Simulation summary

formula, case, method, remark, result
reaction of the SiO2 model cluster Si(OSiH3)F2-OSiH3 with OH⁻ and N(CH3)4⁺ in water that breaks the Si–O bond, "associative mechanism, not the lowest pathway located, 3 additional explicit waters, preformed etchant complex at 1 mol/L", r2SCAN-D4/SMD//B3LYP-D4, this method missed its lab check, "free energy of activation ΔG_act (25 °C, max. rise from reactants or any prior minimum) 56.1 kJ/mol"
reaction of water with SiH(SiH3)2-F (a cluster model for silicon previously etched with a halogen) that breaks the Si-F bond in aqueous solution, "3 additional explicit water molecules, pure water, associative mechanism", r2SCAN-D4/SMD//B3LYP-D4, this method missed its lab check, "free energy of activation ΔG_act (25 °C, max. rise from reactants or any prior minimum) 57.3 kJ/mol; log10 of the per-bond transition state theory rate in s⁻¹ at 25 °C in pure H2O 2.8"
aqueous cleavage of the Si-O bond of Si(OH)3-OH by HO2⁻ (keeping its O-O bond), "3 additional explicit water molecules, 1 M etchant, associative mechanism", DLPNO-CCSD(T)/CBS//B3LYP-D4 plus ωB97M-V/SMD solvation, this method missed its lab check, "free energy of activation ΔG_act (25 °C, max. rise from reactants or any prior minimum) 59.6 kJ/mol; log₁₀(k_TST/s⁻¹) per bond (25 °C, [etchant] = 1 M) 2.3"
"aqueous InCl2(H2O)-SbH2 + HBr reaction (In–Sb cleavage, InSb cluster model)", "etchant conc. 1 M, its parts pre-associated, 3 added explicit waters, alternate to the lowest path located, metal takes up the entering group first", ωB97M-V/C-PCM//B3LYP-D4, "this method missed its lab check; the metal has fewer neighbors than in many solids, so may react far more easily than its film; the metal may hold too few waters; ωB97M-V's barriers on metals are below measured ones", "free energy of activation ΔG_act (25 °C, max. rise from reactants or any prior minimum) 105.9 kJ/mol"
aqueous cleavage of the Si-O bond of Si(SiH3)3-OH (a cluster model of silicon) by HF with H3O⁺, "3 additional explicit water molecules, 1 M preassociated etchant, direct pathway without adduct formation", ωB97M-V/SMD//B3LYP-D4, this method missed its lab check, "free energy of activation ΔG_act (25 °C, max. rise from reactants or any prior minimum) 45.5 kJ/mol; common logarithm of the transition-state theory (TST) rate per bond per second with 1 molar pre-associated etchant at 25 °C 4.8"
aqueous-phase oxidation of In(OH)2(H2O)-PH2 (a model cluster for InP) with H2O2 at the In-P bond, "microsolvated by 3 additional H2O, c(etchant) = 1 mol/L, oxidation in multiple steps", r2SCAN-D4/SMD//B3LYP-D4, "this method missed its lab check; the metal has fewer neighbors than in many solids, so may react far more easily than its film; the metal may hold too few waters; ωB97M-V's barriers on metals are below measured ones", "free energy of activation ΔG_act (25 °C, max. rise from reactants or any prior minimum) 79.0 kJ/mol; log₁₀(k_TST/s⁻¹) per bond (25 °C, [etchant] = 1 M) -1.0"
acid hydrolysis of the Si–O bond in the SiO2 cluster model SiF3-OSiH3 by aqueous H3O⁺, "3 additional explicit water molecules, 1 M etchant, associative mechanism", ωB97M-V/C-PCM//B3LYP-D4, "this method missed its lab check; probably too high, as the hydronium must stay beside the bond", "free energy of activation ΔG_act (25 °C, max. rise from reactants or any prior minimum) 93.6 kJ/mol; log₁₀(k_TST/s⁻¹) per bond (25 °C, [etchant] = 1 M) -3.6"
"aqueous oxidation of the Si-H bond of SiH-H on an edge of a ten-atom cage cut from silicon and capped with H, as on a (100) face (a cluster model of silicon) by peracetic acid", "microsolvated by 3 additional H2O, c(etchant) = 1 mol/L, oxidation in multiple steps", LC-ωPBE-D3(BJ)/SMD//B3LYP-D4, this method missed its lab check, "free energy of activation ΔG_act (25 °C, max. rise from reactants or any prior minimum) 155.3 kJ/mol; log₁₀(k_TST/s⁻¹) per bond (25 °C, [etchant] = 1 M) -14.4"
aqueous cleavage of the Hf-O bond of Hf(OH)3-OY(OH)2(H2O) (a cluster model of doped or mixed HfO2) by HF2⁻, "with 3 extra explicit water molecules and 1 M etchant, route where the new group first attaches to the metal", PBE0-D3(BJ)/SMD//B3LYP-D4, "this method missed its lab check; rough, as its top isn't a saddle; the metal has fewer neighbors than in many solids, so may react far more easily than its film; the metal may hold too few waters; ωB97M-V's barriers on metals are below measured ones; forms with a further bridge, which can be much lower, were left out", "free energy of activation ΔG_act (25 °C, max. rise from reactants or any prior minimum) 41.9 kJ/mol; log₁₀(k_TST/s⁻¹) per bond (25 °C, [etchant] = 1 M) 5.5"
hydrolysis of the Si–C bond in Si(CH2SiH3)2F-CH2SiH3 (a cluster model of SiC or SiCO) by water in aqueous solution, "associative reaction in pure water with 3 more waters included explicitly, alternative to the lowest route found", ωB97M-V/SMD//B3LYP-D4, this method missed its lab check, "free energy of activation ΔG_act (25 °C, max. rise from reactants or any prior minimum) 186.7 kJ/mol"
Ge-N bond breaking by aqueous HF etchant on surface-oxidized Ge nitride (surface cluster model Ge(OH)3-NH2), "3 additional explicit water molecules, 1 M etchant, associative mechanism", LC-ωPBE-D3(BJ)/SMD//B3LYP-D4, this method missed its lab check; a structure keeps a stray imaginary mode, "free energy of activation ΔG_act (25 °C, max. rise from reactants or any prior minimum) 37.8 kJ/mol; log₁₀(k_TST/s⁻¹) per bond (25 °C, [etchant] = 1 M) 6.2"
the aqueous cleavage of the Si-Si bond of SiH-Si under the dimer of a nine-atom cage cut from Si(100) and capped with H (a cluster model of silicon) by OH⁻, "3 further explicit waters, etchant at 1 mol/L, associative path", PBE0-D3(BJ)/SMD//B3LYP-D4, this method missed its lab check, "free energy of activation ΔG_act (25 °C, max. rise from reactants or any prior minimum) 54.3 kJ/mol; log₁₀(k_TST/s⁻¹) per bond (25 °C, [etchant] = 1 M) 3.3"